We ran r2SCAN on a Sr-for-Hf substitution neighboring an Y-for-Zr substitution (Sr$_\text{Hf}$–Y$_\text{Zr}$) in ordered Hf$_{0.5}$Zr$_{0.5}$O$_2$ (Pc) (alloy with ordered site occupancy) (remark: the host may rearrange around Sr_Hf–Y_Zr(+1); the host may rearrange around Sr_Hf–Y_Zr(0)) and found that its ε(1+/0) − E$_v$ is 0.06 eV.
We ran r2SCAN with HSE06 band edges on Mg on Sn's site in MgSn2O3 (Pnma) (site 4c at 0.27 0.25 0.5) (remark: further charges may be stable) and found that its 0–0 transition energy for hole capture starting from charge state -2 is 1.30 eV, its lattice relaxation energy for hole capture by the -2 charge state is 0.70 eV, its mean phonon energy of the q → q + 1 hole-capture transition with q = -2 is 28 meV, its lower limit on the Huang–Rhys factor for hole capture by a center of charge -2 is 25.4, its classical hole capture barrier from the configuration coordinate diagram (initial charge -2) is 0.13 eV and its emission maximum assuming radiative hole capture by a center of charge -2 is 0.60 eV.
We ran r2SCAN on the (110) surface of SrSi6 (Cmcm) (ending in 2 Si over Sr) and found that its isotropic surface stress f (tensile positive) is -0.8 N/m.
We ran r2SCAN with HSE06 band edges on an O vacancy (V$_\text{O}$) in PtP$_2$O$_6$ (Pmna) (Wyckoff 8i, at 0.11 0.26 0.83 in direct coordinates) (remark: further charges may be stable) and found that its ε(0/1-) − E$_v$ is 3.15 eV, its E$_c$ − ε(0/1-) is 1.24 eV, its ε(1-/2-) − E$_v$ is 3.85 eV and its E$_c$ − ε(1-/2-) is 0.54 eV.
We ran r2SCAN on a neutral Cu vacancy (V$_\text{Cu}$) in L12 Cu$_3$Ag (Pm$\bar{3}$m) (at the Cu-rich extreme) and found that its ΔE$_f$ is 0.77 eV.
When the (1 0 0) facet of Sc$_3$Hf$_2$Si$_4$ (P4$_1$2$_1$2) (Si termination above half a plane of Sc$_2$Hf$_2$ and ScHfSi) is calculated with r2SCAN, the surface energy per unit area is 1.80 J/m^2.
When a self-trapped electron in SnS$_2$ (tin disulfide) (R$\bar{3}$m) is calculated with r2SCAN+rVV10 (remark: no self-trapped carrier was found), the polaron stabilization energy is 0.00 eV.
When a Cd-for-Rb substitution (Cd$_\text{Rb}$) in Rb$_3$PdH$_5$ (P4/mbm) (Wyckoff position 4h (0.18, 0.68, 0.5)) is calculated with r2SCAN with HSE06 band edges, the 0–0 transition energy for hole capture starting from charge state -1 is 2.17 eV, the lattice relaxation energy for hole capture by the -1 charge state is 1.32 eV, the mean phonon energy of the q → q + 1 hole-capture transition with q = -1 is 44 meV, the lower limit on the Huang–Rhys factor for hole capture by a center of charge -1 is 29.9, the classical hole capture barrier from the configuration coordinate diagram (initial charge -1) is 0.14 eV and the emission maximum assuming radiative hole capture by a center of charge -1 is 0.85 eV.
We ran r2SCAN+rVV10 on C$_9$H$_6$O$_8$Pb$_2$ (P$\bar{1}$) and found that its energy above the convex hull is 121 meV/atom, its cohesive energy (E$_{coh}$) is 5.28 eV atom⁻¹, its ρ$_{calc}$ is 4.11 g/cm³ and its heat of formation with spin-orbit effects included is -0.755 eV atom⁻¹.
We ran r2SCAN on NiIr3O6 (P2/m) and found that its N(E$_F$) including spin-orbit coupling is 0.35 per eV per atom and its binding energy per atom relative to free atoms (SOC included) is 4.90 eV atom⁻¹.
When the (0 1 0) facet of beta-sodium aluminate (O termination above NaAl) is calculated with r2SCAN, the surface energy per unit area is 1.60 J/m^2.
When Br on Te's site in InGa2Te3 (C2/m) (site 4i at 0.47 0 0.68) is calculated with HSE06, the ε(1+/1-) − E$_v$ is 1.06 eV and the E$_c$ − ε(1+/1-) is 0.56 eV.
We ran r2SCAN+rVV10 on Li$_2$C$_5$O$_5$·2H$_2$O (C2/c) and found that its calculated monolayer band gap is 2.02 eV and its calculated minimum direct band gap of the monolayer is 2.05 eV.
We ran r2SCAN on the (1 1 0) facet of Gd$_2$Au$_2$Sn (P4/mbm) (2 Sn termination above Gd and, on the other side, Gd termination above Au) and found that its average surface energy of the two slab faces is 1.15 J/m^2 and its mean direction-averaged surface stress (tensile positive) is 1.0 N/m.
When a Cl-for-O substitution (Cl$_\text{O}$) in Na$_2$Te$_2$O$_5$ (sodium ditellurite) (C2/c) (8f (0.15, 0.5, 0.25)) is calculated with DD-RSH-CAM (remark: further charges may be stable), the ε(1+/1-) − E$_v$ is 3.90 eV and the E$_c$ − ε(1+/1-) is 1.49 eV.
When the (10$\bar{1}$16) facet of ordered ZnTe$_{0.25}$Se$_{0.75}$ (R3m) (Zn$_4$TeSe$_3$ termination above Zn$_4$TeSe$_3$, from the bulk band edges) is calculated with HSE06, the electron affinity is 3.93 eV.